First-principles data

Task: estimate the r2SCAN result for C₃Ca₂CdN₆ (C2/m, No. 12).
Answer: bulk elastic modulus 82 GPa

Task: estimate the PBEsol result for AuNaSe₂ (C2/m, No. 12).
Answer: bulk elastic modulus 34 GPa